DD-r²SCAN predicts that Mg on Ga's site next to a vacancy of Ga in β-Ga2O3 [C2/m] (on the Ga site with 4 O neighbours at a mean 1.84 Å and the Ga site with 6 O neighbours at a mean 2.00 Å, net spin 1 μB at charge +1 and 2 μB at charge 0, in a metastable form at charge +1 and 0) (remark: the same atoms are lower as another defect; may be a broken-symmetry spin state; one charge is never the lowest (negative U); the pair isn't bound at some charges; such values missed their lab check) has a vertical PL energy, conduction band electron captured by the defect at q = +1 of 2.32 eV and a vertical optical ionization energy, electron to the conduction band, initial charge state 0 of 4.93 eV. DD-r²SCAN predicts that Rh on Ti's site in tetragonal SrTiO3 [I4/mcm] (net spin 2 μB at charge +1 and 1 μB at charge 0) (remark: depends on the cell's size; may include a distortion of the host itself; such values missed their lab check) has a vertical PL energy, conduction band electron captured by the defect at q = +1 of 1.70 eV, a vertical optical ionization energy, electron to the conduction band, initial charge state 0 of 3.43 eV, a vertical photoluminescence energy for hole capture at charge 0 of 0.32 eV and an E_opt (vertical), hole photoionization to the valence band from charge +1 of 2.06 eV. r²SCAN predicts that B on Ga's site next to Ca on Ga's site in wurtzite GaN [P63mc] (net spin 1 μB at charge 0 and 0 μB at charge -1) (remark: such energies were too low in their lab check) has a vertical PL energy, conduction band electron captured by the defect at q = 0 of 1.16 eV and an E_opt (vertical), hole photoionization to the valence band from charge 0 of 1.20 eV. HISS gives a vacancy of O next to interstitial H in monoclinic HfO2 [P21/c] (on the O site with 3 Hf neighbours at a mean 2.08 Å, net spin 1 μB at charge +2 and 0 μB at charge +1, in a metastable form at charge +1) (remark: one charge is never the lowest (negative U); the pair isn't bound at some charges; the host also self-traps holes; such values missed their lab check) a vertical photoluminescence energy for hole capture at charge +1 of 3.48 eV and an E_opt (vertical), hole photoionization to the valence band from charge +2 of 5.69 eV. HISS predicts that the complex formed by substitutional platinum and substitutional carbon in silicon (Si) (net spin 0 μB at charge 0 and 1 μB at charge -1) (remark: such values missed their lab check) has a vertical PL energy, conduction band electron captured by the defect at q = 0 of 0.18 eV, a vertical optical ionization energy, electron to the conduction band, initial charge state -1 of 0.43 eV, a vertical photoluminescence energy for hole capture at charge -1 of 0.99 eV and an E_opt (vertical), hole photoionization to the valence band from charge 0 of 1.24 eV. HSE predicts that nitrogen replacing oxygen in rhombohedral perovskite lanthanum aluminate (net spin 2 μB at charge +1 and 1 μB at charge 0) (remark: one charge is never the lowest (negative U); the spin is unsure; such energies were too low in their lab check) has a vertical PL energy, conduction band electron captured by the defect at q = +1 of 3.12 eV, a vertical optical ionization energy, electron to the conduction band, initial charge state 0 of 5.16 eV, a vertical photoluminescence energy for hole capture at charge 0 of 0.30 eV and an E_opt (vertical), hole photoionization to the valence band from charge +1 of 2.34 eV. DD-r²SCAN gives Li on C's site in C [Fd-3m] (net spin 3 μB at charge 0 and 2 μB at charge -1) (remark: the spin is unsure; such values missed their lab check) a vertical PL energy, conduction band electron captured by the defect at q = 0 of 2.81 eV, a vertical optical ionization energy, electron to the conduction band, initial charge state -1 of 3.25 eV, a vertical photoluminescence energy for hole capture at charge -1 of 2.33 eV and an E_opt (vertical), hole photoionization to the valence band from charge 0 of 2.78 eV. DD-r²SCAN gives the complex formed by the oxygen interstitial and a silicon vacancy in 4H-silicon carbide (on the quasi-cubic site of Si, net spin 1 μB at charge -1 and 0 μB at charge -2, in a metastable form at charge -1) (remark: the same atoms are lower as another defect; such values missed their lab check) a vertical PL energy, conduction band electron captured by the defect at q = -1 of 0.30 eV, a vertical optical ionization energy, electron to the conduction band, initial charge state -2 of 1.13 eV, a vertical photoluminescence energy for hole capture at charge -2 of 2.37 eV and an E_opt (vertical), hole photoionization to the valence band from charge -1 of 3.20 eV. r²SCAN gives the complex formed by a nitrogen vacancy and carbon replacing silicon in β-silicon nitride [P63/m] (on the N site with 3 Si neighbours at a mean 1.73 Å, net spin 0 μB at charge +1 and 1 μB at charge 0) (remark: such energies were too low in their lab check) a vertical PL energy, conduction band electron captured by the defect at q = +1 of 1.70 eV, a vertical optical ionization energy, electron to the conduction band, initial charge state 0 of 3.68 eV, a vertical photoluminescence energy for hole capture at charge 0 of 1.31 eV and an E_opt (vertical), hole photoionization to the valence band from charge +1 of 3.29 eV. r²SCAN predicts that the complex formed by an arsenic vacancy and zinc replacing gallium in gallium arsenide (GaAs) (net spin 1 μB at charge +1 and 0 μB at charge 0, in a metastable form at charge 0) (remark: one charge is never the lowest (negative U); one charge would lose its carrier to a band; such energies were too low in their lab check) has a vertical PL energy, conduction band electron captured by the defect at q = +1 of 0.40 eV and an E_opt (vertical), hole photoionization to the valence band from charge +1 of 0.56 eV. HSE predicts that the complex formed by the hydrogen interstitial and scandium replacing hafnium in HZO (HfZrO4) [Pc] (net spin 1 μB at charge -1 and 0 μB at charge -2) (remark: one charge is never the lowest (negative U); the host also self-traps holes; such energies were too low in their lab check) has a vertical photoluminescence energy for hole capture at charge -2 of 0.80 eV. DD-r²SCAN gives the complex formed by an oxygen vacancy and zirconium replacing silicon in alpha-quartz silica [P3221] (net spin 0 μB at charge +2 and 1 μB at charge +1, in a metastable form at charge +1) (remark: it has rearranged away from the named sites; one charge is never the lowest (negative U); an unsure charge correction; such values missed their lab check) a vertical PL energy, conduction band electron captured by the defect at q = +2 of 2.39 eV, a vertical optical ionization energy, electron to the conduction band, initial charge state +1 of 5.82 eV, a vertical photoluminescence energy for hole capture at charge +1 of 4.76 eV and an E_opt (vertical), hole photoionization to the valence band from charge +2 of 8.19 eV. HSE predicts that Si on Sn's site in rutile SnO2 [P42/mnm] (net spin 1 μB at charge +1 and 0 μB at charge 0) (remark: such energies were too low in their lab check) has a vertical PL energy, conduction band electron captured by the defect at q = +1 of 1.05 eV and an E_opt (vertical), hole photoionization to the valence band from charge +1 of 1.81 eV. HISS gives bismuth replacing lanthanum in hexagonal lanthanum oxide (net spin 1 μB at charge +1 and 0 μB at charge 0) (remark: one charge is never the lowest (negative U); such values missed their lab check) a vertical PL energy, conduction band electron captured by the defect at q = +1 of 3.52 eV and a vertical optical ionization energy, electron to the conduction band, initial charge state 0 of 5.56 eV. HISS predicts that Br on O's site in bixbyite In2O3 [Ia-3] (net spin 0 μB at charge +3 and 1 μB at charge +2) (remark: a lower electronic state was found; such values missed their lab check) has a vertical PL energy, conduction band electron captured by the defect at q = +3 of 0.43 eV. HISS predicts that the complex formed by the hydrogen interstitial and carbon replacing oxygen in α-alumina (net spin 1 μB at charge -2 and 0 μB at charge -3) (remark: one charge is never the lowest (negative U); the pair isn't bound at some charges; such values missed their lab check) has a vertical PL energy, conduction band electron captured by the defect at q = -2 of 0.77 eV, a vertical optical ionization energy, electron to the conduction band, initial charge state -3 of 5.76 eV, a vertical photoluminescence energy for hole capture at charge -3 of 3.68 eV and an E_opt (vertical), hole photoionization to the valence band from charge -2 of 8.68 eV. DD-r²SCAN gives arsenic replacing oxygen in monoclinic zirconia [P21/c] (on the O site with 4 Zr neighbours at a mean 2.21 Å, net spin 1 μB at charge +4 and 0 μB at charge +3) (remark: it has rearranged away from the named sites; one charge is never the lowest (negative U); such values missed their lab check) a vertical PL energy, conduction band electron captured by the defect at q = +4 of 3.09 eV and a vertical optical ionization energy, electron to the conduction band, initial charge state +3 of 4.87 eV. HSE predicts that magnesium replacing titanium in rutile titanium dioxide [P42/mnm] (net spin 0 μB at charge 0 and 1 μB at charge -1, in a metastable form at charge -1) (remark: the same atoms are lower as another defect; one charge is never the lowest (negative U); depends on the cell's size; the host also self-traps holes; such energies were too low in their lab check) has a vertical photoluminescence energy for hole capture at charge -1 of 2.05 eV. DD-r²SCAN gives Hf on In's site next to a vacancy of Ga in InGaZnO4 [P2/m] (with its cations ordered, on the In site with 6 O neighbours at a mean 2.19 Å, net spin 3 μB at charge +3 and 2 μB at charge +2) (remark: the same atoms are lower as another defect; the spin is unsure; an unsure charge correction; such values missed their lab check) a vertical PL energy, conduction band electron captured by the defect at q = +3 of 1.56 eV, a vertical optical ionization energy, electron to the conduction band, initial charge state +2 of 4.01 eV, a vertical photoluminescence energy for hole capture at charge +2 of 0.07 eV and an E_opt (vertical), hole photoionization to the valence band from charge +3 of 2.52 eV. DD-r²SCAN gives the complex formed by the hydrogen interstitial and titanium replacing aluminum in aluminum nitride (AlN) (net spin 0 μB at charge +2 and 1 μB at charge +1, in a metastable form at charge +2) (remark: one charge is never the lowest (negative U); the pair isn't bound at some charges; such values missed their lab check) a vertical PL energy, conduction band electron captured by the defect at q = +2 of 2.80 eV, a vertical optical ionization energy, electron to the conduction band, initial charge state +1 of 4.73 eV, a vertical photoluminescence energy for hole capture at charge +1 of 1.92 eV and an E_opt (vertical), hole photoionization to the valence band from charge +2 of 3.85 eV. HSE predicts that manganese replacing boron in c-boron nitride (net spin 2 μB at charge +2 and 1 μB at charge +1) (remark: such energies were too low in their lab check) has a vertical PL energy, conduction band electron captured by the defect at q = +2 of 5.11 eV and an E_opt (vertical), hole photoionization to the valence band from charge +2 of 0.68 eV.